Calculated properties

crystal  space group  theory  zone-centre transverse optical phonon frequency [cm-1]  experiment
cubic ZnS  -  BEEF-vdW  252  zone-centre TO phonon = 282 cm⁻¹ (zincblende)
InTe  Fm-3m  PET-OMat, harmonic, on a structure that the potential relaxed and DFT didn't  67.5  -